## wurtzite ZnO (P63mc), Ag on Zn's site next to S on O's site, in its lowest form at each charge
DD-r2SCAN results
remark: not checked against measurements
V_rel (q = +3, E_F = VBM): 26.9 Å^3
trace of the relaxation volume tensor for q = +3, E_F at the CBM: 34.3 Å^3
biaxial strain coefficient of the formation energy ((001) plane, tensile strain positive) in charge state +3, Fermi energy at the valence-band maximum: -355 meV/%
minimum ∂E_form/∂ε over orientations, uniaxial tension along [100] with lateral relaxation, charge state +3, Fermi level at E_v: -125 meV/%
max. dE_f/dε over orientations (uniaxial stress ∥ [100], tensile ε > 0, q = +3, E_F = E_VBM): -70 meV/%

## sinoite (Si₂N₂O), Al-P pair (Al_Si–P_Si), global-minimum configuration found for each charge state
HSEsol results
remark: not checked against measurements
V_rel (q = +1, E_F = VBM): -1.0 Å^3
trace of the relaxation volume tensor for q = +1, E_F at the CBM: 8.4 Å^3

## ferroelectric orthorhombic HfO₂, N-Sc pair (N_O–Sc_Hf), global-minimum configuration found for each charge state
r2SCAN meta-GGA results
remark: not checked against measurements
V_rel (q = +1, E_F = VBM): 4.5 Å^3
trace of the relaxation volume tensor for q = +1, E_F at the CBM: 6.3 Å^3

## θ-Al₂O₃ (C2/m), C-vacancy pair (C_O–V_O), in the lowest-energy configuration along its migration path
HSE06 hybrid DFT results
remark: depends on the cell's size; not checked against measurements
defect relaxation volume for q = 0: 3.0 Å^3

## c-In₂O₃, Mo-N pair (Mo_In–N_O), global-minimum configuration found for each charge state
HSE06 hybrid DFT results
remark: not checked against measurements
V_rel (q = +1, E_F = VBM): -3.8 Å^3
trace of the relaxation volume tensor for q = +1, E_F at the CBM: 2.1 Å^3

## fluorite CaF₂, La-F pair (La_Ca–Fᵢ), global-minimum configuration found for each charge state
DD-r2SCAN results
remark: not checked against measurements
V_rel (q = +1, E_F = VBM): 16.2 Å^3
trace of the relaxation volume tensor for q = +1, E_F at the CBM: 27.6 Å^3

## zinc-blende CdTe (F4̄3m), tellurium divacancy (V_Te–V_Te), global-minimum configuration found for each charge state
HSE06 hybrid DFT results
remark: not checked against measurements
defect relaxation volume for q = 0: -31.2 Å^3
minimum dE_f/dε over defect orientations for biaxial tensile strain in the (001) plane, charge state 0: 34 meV/%
largest (most positive or least negative) strain derivative of the formation energy among defect orientations, (001) biaxial tension, q = 0: 95 meV/%
dE_f/dε for uniaxial stress ∥ [110] (ε > 0 in tension, q = 0, min. over orientations): 8 meV/%
highest slope of formation energy vs. tensile strain among defect orientations, uniaxial stress along [110], charge 0: 71 meV/%

## alpha-quartz SiO₂ (P3₂21), Ga-Li pair (Ga_Si–Liᵢ), global-minimum configuration found for each charge state
r2SCAN meta-GGA results
remark: not checked against measurements
defect relaxation volume for q = 0: 15.5 Å^3
strain derivative of the formation energy in charge state 0 under tensile biaxial strain in the (001) plane: -83 meV/%
dE_f/dε for uniaxial stress ∥ [100] (ε > 0 in tension, q = 0, min. over orientations): -47 meV/%
highest slope of formation energy vs. tensile strain among defect orientations, uniaxial stress along [100], charge 0: -9 meV/%

## zinc-blende GaP (F4̄3m), Re substitutional on Ga (Re_Ga), global-minimum configuration found for each charge state
DD-r2SCAN results
remark: not checked against measurements
V_rel (q = -1, E_F = VBM): -1.7 Å^3
trace of the relaxation volume tensor for q = -1, E_F at the CBM: 1.2 Å^3
biaxial strain coefficient of the formation energy ((001) plane, tensile strain positive) in charge state -1, Fermi energy at the valence-band maximum: 11 meV/%
minimum ∂E_form/∂ε over orientations, uniaxial tension along [110] with lateral relaxation, charge state -1, Fermi level at E_v: -8 meV/%
max. dE_f/dε over orientations (uniaxial stress ∥ [110], tensile ε > 0, q = -1, E_F = E_VBM): 18 meV/%

## 3C-SiC (F-43m), Ag on Si's site, in its lowest form at each charge
DD-r2SCAN results
remark: the spin is unsure; not checked against measurements
V_rel (q = -1, E_F = VBM): 9.3 Å^3
trace of the relaxation volume tensor for q = -1, E_F at the CBM: 9.6 Å^3
biaxial strain coefficient of the formation energy ((001) plane, tensile strain positive) in charge state -1, Fermi energy at the valence-band maximum: -183 meV/%
minimum ∂E_form/∂ε over orientations, uniaxial tension along [110] with lateral relaxation, charge state -1, Fermi level at E_v: -122 meV/%
max. dE_f/dε over orientations (uniaxial stress ∥ [110], tensile ε > 0, q = -1, E_F = E_VBM): -72 meV/%

## beta-Ga₂O₃, Hf-N pair (Hf_Ga–N_O), global-minimum configuration found for each charge state
r2SCAN meta-GGA results
remark: the pair may not be bound; not checked against measurements
V_rel (q = +2, E_F = VBM): 10.6 Å^3
trace of the relaxation volume tensor for q = +2, E_F at the CBM: 25.0 Å^3
biaxial strain coefficient of the formation energy ((001) plane, tensile strain positive) in charge state +2, Fermi energy at the valence-band maximum: -328 meV/%
formation energy strain slope, uniaxial tension ∥ [100], q = +2, E_F − E_VBM = 0: -124 meV/%

## wurtzite GaN (P6₃mc), As-Li pair (As_N–Li_Ga), global-minimum configuration found for each charge state
HSEsol results
remark: not checked against measurements
V_rel (q = -2, E_F = VBM): 15.4 Å^3
trace of the relaxation volume tensor for q = -2, E_F at the CBM: 3.7 Å^3
biaxial strain coefficient of the formation energy ((001) plane, tensile strain positive) in charge state -2, Fermi energy at the valence-band maximum: -271 meV/%
formation energy strain slope, uniaxial tension ∥ [100], q = -2, E_F − E_VBM = 0: -91 meV/%